{"formula": "tetragonal (P42/nmc) ZrO2 with Nd on 6.25% of the cation sites and compensating vacancies on 1.56% of the O sites", "case": "clamped to the polar phase's (111) plane at +2% biaxial strain, in its own lowest orientation, one quasi-random Zr30Nd2O63 cell", "xc": "PBEsol", "remark": "not checked against measurements; the tetragonal cell is distorted, and is tetragonal only on average", "mean electronic dielectric constant": 5.42}
{"formula": "m-phase Hf0.25Zr0.75O2 (P21/c) with a titanium content of 6.25% of all cations", "case": "stress-free, one quasi-random Zr23Hf7Ti2O64 cell", "xc": "r2SCAN+rVV10", "remark": "not checked against measurements", "mean electronic dielectric constant": 4.93}
{"formula": "FE o-phase ZrO2 (Pca2_1) containing clusters of adjacent substitutional Al atoms (12.5% of cations) and compensating O vacancies (3.12% of O sites)", "case": "stress-free, Zr28Al4O62 cell", "xc": "PBEsol", "remark": "not checked against measurements", "mean electronic dielectric constant": 5.25}
{"formula": "tetragonal (P42/nmc) Hf0.5Zr0.5O2 co-doped with La on 6.25% and Y on 6.25% of the cation sites, with compensating vacancies on 3.12% of the O sites", "case": "stress-free, one quasi-random Hf14Zr14La2Y2O62 cell", "xc": "LDA", "remark": "not checked against measurements", "mean electronic dielectric constant": 5.27}
{"formula": "Pca2₁ HfO2 with Ba on 3.12% and Mo on 3.12% of the cation sites", "case": "stress-free, one quasi-random Hf30BaMoO64 cell", "xc": "LDA", "remark": "not checked against measurements", "mean electronic dielectric constant": 5.34}